DFT results

crystal & space group & method & result \\
\hline
tetragonal SnRh$_{5}$LaP$_{2}$ & No. 123 & r²SCAN & atomic volume 18 Å³/atom \\
tetragonal AgIr$_{3}$Ca$_{2}$Ge$_{4}$ & No. 115 & r²SCAN & unscreened Drude plasma frequency ħω_p 4.11 eV; smallest principal value of unscreened ħω_p 3.09 eV; position of the lowest plasmon resonance 16.63 eV; −ε′/ε″ (633 nm) 1.1; solar absorptance α$_{s}$ (opaque) 35 %; luminous transmittance T$_{lum}$ for a 10 nm thin film 40 % \\
K2TaF8 & P-1 & r2SCAN shifted to the HSE06 gap & E$_{onset}$ (direct absorption, α = 1/μm) 4.40 eV; theoretical blueshift of the absorption onset from the bandgap 0.02 eV; E$_{onset}$ (direct absorption, α = 10/μm) 5.36 eV; direct-transition absorption coefficient α(589 nm) 0.00 per μm; ideal solar conversion efficiency of a 0.5 micron thick PV cell without phonon-assisted absorption 0.0 % \\
hexagonal Nb$_{4}$CP$_{2}$ & No. 189 & r²SCAN & imaginary part of the interband dielectric function at 0.5 eV 82; imaginary part of the interband dielectric function at 0.75 eV 57; imaginary part of the interband dielectric function at 1 eV 35; imaginary part of the interband dielectric function at 1.25 eV 29; imaginary part of the interband dielectric function at 1.5 eV 27; imaginary part of the interband dielectric function at 2 eV 25 \\
monoclinic Er$_{4}$Po$_{3}$S$_{4}$ & No. 12 & r2SCAN+rVV10 & shortest Er–S bond length 2.64 Å; nearest-neighbour Po–Po distance 3.00 Å; shortest Er–Po bond length 3.14 Å \\
Chevrel-phase Mo$_{6}$SrSe$_{8}$ & - & r²SCAN & atomic volume 22 Å³/atom \\
orthorhombic Pb$_{4}$LiFr$_{3}$ & No. 63 & r²SCAN & formation energy per atom -0.4 eV/atom \\
C12H17NO7 & C2 & r2SCAN+rVV10 & energy above the convex hull 209 meV per atom; atomization energy per atom 4.68 eV/atom; calculated density 1.45 g/cm³ \\